Computed values

Q: What does PBEsol give for orthorhombic Zn₄AuPtLa₂ (Amm2)?
A: The elastic Debye temperature is 217.4 K.

Q: What does PBEsol give for CaB2O4 (Cccm)?
A: The elastic Debye temperature is 749.5 K.

Q: What does rVV10 give for Mg2SnSiP4 (I-4)?
A: The elastic Debye temperature is 382.2 K.

Q: What does PET-OMat-S (machine-learned potential) give for tetragonal ordered Co₂NiAl₀.₅In₂.₅ (I4/mmm)?
A: The elastic Debye temperature is 287.2 K.

Task: estimate the PET-MAD-S 1.6 (machine-learned potential) result for orthorhombic AlB₃P₂Sb₂ (Cmm2).
Answer: elastic Debye temperature 501.1 K

Task: estimate the PBEsol result for trigonal ordered Sc₀.₅Ga₀.₂₅Al₀.₂₅N (P3m1).
Answer: elastic Debye temperature 568.1 K

Task: estimate the PBEsol result for tetragonal Sr₂SeH₂ (I4/mmm).
Answer: elastic Debye temperature 289.6 K

Task: estimate the r²SCAN result for rhombohedral SnCoCl₆ (R-3).
Answer: elastic Debye temperature 293.3 K